cubic ZrSiO4 in F-43m, #216 / DFT-PBE / calculated smallest direct gap 4.889 eV
CuPt-ordered GaInP2 / DFT (LDA) / calculated VBM–CBM gap 0.37 eV; vs lab value: band gap = 1.85 eV (CuPt-ordered, 298 K, ordered alloy, smallest gap observed)
β-Ge3N4, neutral Ge vacancy, 28-atom cell / DFT-PBE / total spin moment per cell 4 Bohr magnetons
Sb2SeTe2 in P21/m / DFT-PBEsol (remark: doubtful: it includes the strain energy of another functional's geometry) / formation enthalpy -0.13 eV per atom
trigonal AlYO3 in P3m1, #156 / DFT-r2SCAN / average electron effective mass 0.41 m₀
TlBiSeTe in R3m, (11-20) surface, 6.5 Å film / HSEsol (remark: doubtful: the step to a band edge, which was taken from another method's bands, may not hold here) / calculated VBM–CBM gap 0.41 eV
Li3Au in Fm-3m, (110) surface, 11.0 Å film / DFT-PBEsol / electronic density of states near the Fermi level (within about 0.2 eV) 0.397 states/eV per atom
monoclinic ZnMgCl4 in C2/m, #12 / PBE+D3 / calculated smallest direct gap 4.539 eV
O3-type CrNaS2 / DFT-PBEsol / calculated largest Eg near the Fermi energy 0.865 eV / calculated occupied-unoccupied gap 0.865 eV
α-Al3Y / DFT-PBEsol / length of lattice vector a 6.230 Å / cell parameter along the c axis 4.565 Å; vs lab value: a = 6.276, c = 4.582 Å (Ni3Sn type, single crystal, X-ray diffraction)
W2Se3Te in Pmc21 / DFT (LDA) / harmonic average of the effective mass of holes over crystal directions 0.911 m₀
Sc3Al2N5 in C2/m / DFT-r2SCAN / average distance between Al and its 6 nearest neighbours 2.131 Å